| formula | symmetry | system | method | result |
|---|---|---|---|---|
| Sn2OF2 | C2/m | start: r²SCAN | GW (G0W0@r²SCAN) | calculated band gap E_g 4.38 eV |
| MgZrS2 | P63/mmc | - | HSE06 with spin-orbit coupling | E_g,dir − E_g (HSE06+SOC) 0.74 eV; E_g(HSE06) − E_g(HSE06+SOC) 0.03 eV |